NaNbS$_2$ in P6$_3$/mmc; HSE06@PBE; calculated band gap 0.98 eV